DFT results

r2SCAN+rVV10 predicts that the etch step (*Si)2(*SiH)SiF + H2O2(g) → (*Si)(*SiH)SiF(OH) + *Si(OH) (H2O2 breaking the Si-Si back bond) on Si(100)-(2×1), with one H on each dimer atom (1.18 nm² cell) (remark: not checked against measurements) has an E_ads before reaction (negative = bound) of -0.40 eV and an energy of reaction, separated reactants to product of -4.61 eV.